Calculated properties

r2SCAN+SOC predicts that TiCu3S4 in I-42m has a density of states N(E) averaged over approximately E_F ± 0.2 eV of 0.917 states/eV per atom.
r2SCAN+rVV10 predicts that Ti6P in P-31m has a density of states N(E) averaged over approximately E_F ± 0.2 eV of 0.582 states/eV per atom.
rVV10 predicts that trigonal SnSTe in P-3m1, No. 164 has a density of states N(E) averaged over approximately E_F ± 0.2 eV of 0.417 states/eV per atom.
r2SCAN predicts that tetragonal titanium monoaluminide in P4/mmm, No. 123 has a density of states N(E) averaged over approximately E_F ± 0.2 eV of 0.800 states/eV per atom.